DFT results

SevenNet-0 (machine-learned potential) predicts that rhombohedral ScCuOTe (space group R-3m) (remark: without LO-TO splitting) has a top zone-centre optical mode of 498 cm⁻¹.
MACE-MPA-0 (machine-learned potential) predicts that trigonal Ge3Si8C (space group P3m1) (remark: without LO-TO splitting) has a top zone-centre optical mode of 561 cm⁻¹.
rVV10 predicts that C6H22Br4N2Sn (space group P-1) (remark: without LO-TO splitting) has a top zone-centre optical mode of 3091 cm⁻¹.
MACE-MPA-0+D3(BJ) (machine-learned potential) gives trigonal KTlHg2Sb2 (space group P-3m1) (remark: without LO-TO splitting) a top zone-centre optical mode of 142 cm⁻¹.
r²SCAN gives ScMnCl5 (space group C2/c) (remark: without LO-TO splitting) a top zone-centre optical mode of 342 cm⁻¹.
PET-MAD-S 1.6 (machine-learned potential) predicts that monoclinic CsRbK2Cl4 (space group P2/m) (remark: without LO-TO splitting) has a top zone-centre optical mode of 153 cm⁻¹.
PET-OMat-S (machine-learned potential) predicts that VCoGe (space group P4/nmm) (remark: without LO-TO splitting) has a top zone-centre optical mode of 326 cm⁻¹.
GGA-PBEsol gives tetragonal Li8Pb (space group I4/mmm) (remark: without LO-TO splitting) a top zone-centre optical mode of 327 cm⁻¹.